We ran PBEsol+DMFT on IrRuZnGa [F-43m] (-2% biaxial strain in the (110) plane) and found that its largest lasting moment of a d shell in the paramagnet is 0.216 μB, its largest instantaneous moment of a d shell is 1.429 μB and its mass enhancement of the quasiparticles is 1.167.